{"formula": "clean Si(100)-p(2×2) with buckled dimers vs. amorphous SiO₂ with 4.1 OH/nm²", "case": "initial uptake of BCl3 with no inhibitor, precursor at 10 Pa", "xc": "transition-state theory on rev-vdW-DF2//r²SCAN+rVV10 (no better than guessing on published processes)", "remark": "this method missed its lab check on sticking probabilities; first steps on ideal surfaces, not a film's selectivity; one patch of a glass that a learned potential made; the slab has a lower form; this approach missed its lab check on selectivity; uptake on bare Si may be too high", "log10 of the uptake rate on bare Si over that on SiO2 (400 °C)": 0.5}